Calculations on a surface Ti atom (bonded to 8 Si, and to Cl of the adsorbate; 0.1 Å above the adsorbate-free surface's top heavy atom) beside intact adsorbed MoO2Cl2 on clean C54-TiSi2(001) (coverage 0.64 per nm²) with RPBE ΔSCF on r2SCAN+rVV10 geometries (remark: its lab check passed, but had no case like this; the thin slab distorts; the surface is metastable, as it has a lower form; partly dissociated, with a bond stretched by over 18%; its calibration, in a metal, may not carry over; at best metastable, as a reacted form is lower) yield a core-level Ti 2p3/2 binding energy (from the Fermi level, calibrated to one measured line) of 454.07 eV.